According to r2SCAN+rVV10, bis(N,N'-diisopropylacetamidinato)magnesium adsorbed on α-cristobalite SiO2(101) with 4.9 single silanols per nm² (coverage 0.61 × 10¹⁴ cm⁻², molecular state) (remark: at best metastable, as a reacted form is lower in r2SCAN+rVV10) has an adsorption-induced deformation energy of the surface of 0.84 eV, a distortion energy of the adsorbate, E_dist,ads of 0.88 eV, an E_int between the deformed adsorbate and surface of -3.23 eV and a dispersion component of the adsorption energy from the nonlocal correlation functional of -0.91 eV. At the transition-state theory with Eckart tunneling on CCSD(T)//ωB97X-D3(BJ) level, the ligand redistribution MoO2Cl2(g) + Si2H6(g) → MoH(O)2Cl(g) + SiH3SiH2Cl(g) (remark: not checked against measurements; its basis overbinds saddles with such heavy atoms, so the barrier is probably too low) shows a log10 of the high-pressure-limit rate constant (cm³ molecule⁻¹ s⁻¹) at 100 °C of -29.7, a log10 of the high-pressure-limit rate constant (cm³ molecule⁻¹ s⁻¹) at 200 °C of -26.4, a log10 of the high-pressure-limit rate constant (cm³ molecule⁻¹ s⁻¹) at 300 °C of -24.3 and a log10 of the high-pressure-limit rate constant (cm³ molecule⁻¹ s⁻¹) at 400 °C of -22.8.